Simulation summary

Compound & Space group & Theory & Result \\
\hline
hafnium nickel silicide HfNiSi$_{3}$ & Cmmm & DFT (r2SCAN) & elastic constant C$_{44}$ 104 GPa; elastic constant C$_{55}$ 78.9 GPa; elastic constant C$_{66}$ 108 GPa \\
intermetallic Pt$_{2}$AuGa & P4/mmm & DFT (r2SCAN) & gallium 4p occupation number per atom 2.2; mean energy of the filled gallium 4p states measured from the Fermi level -5.30 eV \\
ZrTiCS & P-3m1 & DFT (r2SCAN) & average volume of zirconium atoms by Bader partitioning 12.3 Å^3; average volume of titanium atoms by Bader partitioning 9.1 Å^3; average volume of carbon atoms by Bader partitioning 14.3 Å^3; average volume of sulfur atoms by Bader partitioning 20.3 Å^3 \\
CsCdAsSe$_{3}$ & P2$_{1}$/c & r2SCAN+rVV10 & m$_{e}$* at 9° from c 1.2 m0; effective mass of electrons along the crystallographic b axis 2.4 m0; electron effective mass at 9° from the normal to the bc plane 4.9 m0 \\